Computed values

Calculations on ordered Hf$_{0.75}$Ti$_{0.25}$O$_2$ (I$\bar{4}$2m, tetragonal) with DFT-HSE06 (remark: doubtful: it includes the strain energy of another functional's geometry) yield an energy of mixing from HfO2 and TiO2 in the P42/nmc structure of -31.62 meV/atom.
Calculations on ordered Hf$_{0.5}$Ti$_{0.5}$O$_2$ (I4$_1$/a, tetragonal) with MACE-MPA-0 (machine-learned potential) (remark: doubtful: the cell and its end members may not have kept one structure) yield an energy of mixing from HfO2 and TiO2 in the P42/nmc structure of -62.08 meV/atom.
Calculations on HfTi3O8 (I-42m) with SevenNet-0 (machine-learned potential) (remark: doubtful: the cell and its end members may not have kept one structure) yield an energy of mixing from HfO2 and TiO2 in the P42/nmc structure of -5.191 meV/atom.